Simulation summary

bilayer α-In2Se3 with AbBcA BaCcB stacking (tetrahedral sides facing away from each other), at 4 GPa vertical pressure, sites listed from the bottom up, capitals for anions
functional: r2SCAN+rVV10
remark: not checked against measurements; a layer's own planes slip at some shifts, so it may keep its form only by symmetry
vertical separation between the closest atomic planes of neighboring layers: 2.608 Å
electrostatic potential difference (vacuum above minus vacuum below): 46.9 mV
interlayer shear frequency ωS in the rigid-layer model: 21.3 1/cm
interlayer breathing mode of rigid layers: 37.2 1/cm
atom-averaged electrostatic potential of the upper layer minus that of the lower layer: 45.8 mV
bottom-to-top interlayer electron transfer Δn: -1.99 ×10¹² cm⁻²

rhombohedrally stacked H-MoTe2 bilayer (AbA/BcB from bottom to top), biaxially strained by +4%, stacking written from the bottom layer up, anion sites capitalized
functional: r2SCAN+rVV10
remark: not checked against measurements
vertical separation between the closest atomic planes of neighboring layers: 3.463 Å
electrostatic potential difference (vacuum above minus vacuum below): -70.4 mV
interlayer shear frequency ωS in the rigid-layer model: 15.6 1/cm
interlayer breathing mode of rigid layers: 24.0 1/cm
energy splitting of the two highest occupied bands at K: 77 meV
atom-averaged electrostatic potential of the upper layer minus that of the lower layer: -68.4 mV

a bilayer of MoSSe (S-Mo-Se from the bottom) on MoSSe (Se-Mo-S from the bottom) in AbA BaB stacking, sites lettered from the bottom, anions in capitals
functional: optB86b-vdW
remark: not checked against measurements; sensitive to the choice of valence shells
vertical separation between the closest atomic planes of neighboring layers: 3.039 Å

a bilayer of WSSe (S-W-Se from the bottom) on WSe2 in AbA BaB stacking, sites lettered from the bottom, anions in capitals, strained to a common lattice
functional: rev-vdW-DF2
remark: not checked against measurements; sensitive to the choice of valence shells
vertical separation between the closest atomic planes of neighboring layers: 3.107 Å

R-stacked MoSe2(top)/WSe2(bottom) bilayer in the AbA BcB registry, stacking order: bottom → top, anions: uppercase, in-plane lattices: strained to match
functional: LDA
remark: not checked against measurements
vertical separation between the closest atomic planes of neighboring layers: 3.053 Å
electrostatic potential difference (vacuum above minus vacuum below): -113.5 mV
interlayer shear frequency ωS in the rigid-layer model: 18.5 1/cm
interlayer breathing mode of rigid layers: 28.2 1/cm

an antiparallel bilayer of PtS2 in AbC AcB stacking, under a vertical pressure of 2 GPa, sites lettered from the bottom, anions in capitals
functional: optB86b-vdW
remark: not checked against measurements; sensitive to the choice of valence shells
vertical separation between the closest atomic planes of neighboring layers: 2.587 Å

antiparallel bilayer of GaSe-type AlTe on InSe in AbbA BaaB stacking, stacking order: bottom → top, anions: uppercase, in-plane lattices: strained to match
functional: rev-vdW-DF2
remark: not checked against measurements; sensitive to the choice of valence shells
vertical separation between the closest atomic planes of neighboring layers: 3.281 Å

bilayer of GaSe-type Ga2SSe (Se-Ga-Ga-S from the bottom) on H-MoTe2 in AbA BaaB stacking, stacking order: bottom → top, anions: uppercase, in-plane lattices: strained to match
functional: optB86b-vdW
remark: not checked against measurements; sensitive to the choice of valence shells
vertical separation between the closest atomic planes of neighboring layers: 3.342 Å

PtSe2 (top)/SnS2 (bottom) bilayer with antiparallel alignment and AbC AcB stacking, stacking order: bottom → top, anions: uppercase, in-plane lattices: strained to match
functional: optB86b-vdW
remark: not checked against measurements; sensitive to the choice of valence shells
vertical separation between the closest atomic planes of neighboring layers: 2.939 Å

parallel-stacked bilayer MoSe2 in AbA BcB registry, biaxially strained by +2%, stacking written from the bottom layer up, anion sites capitalized
functional: rev-vdW-DF2
remark: not checked against measurements; sensitive to the choice of valence shells
vertical separation between the closest atomic planes of neighboring layers: 3.112 Å

AbbA BccB stacking configuration of a parallel InSe bilayer, at 1 GPa vertical pressure, sites listed from the bottom up, capitals for anions
functional: optB86b-vdW
remark: not checked against measurements; sensitive to the choice of valence shells
vertical separation between the closest atomic planes of neighboring layers: 2.841 Å

parallel bilayer of boron phosphide on WS2 in AbA Bc stacking, stacking order: bottom → top, anions: uppercase, in-plane lattices: strained to match
functional: r2SCAN+rVV10
remark: not checked against measurements
vertical separation between the closest atomic planes of neighboring layers: 3.384 Å
electrostatic potential difference (vacuum above minus vacuum below): 142.0 mV
interlayer shear frequency ωS in the rigid-layer model: 27.9 1/cm
interlayer breathing mode of rigid layers: 55.0 1/cm
bottom-to-top interlayer electron transfer Δn: -6.45 ×10¹² cm⁻²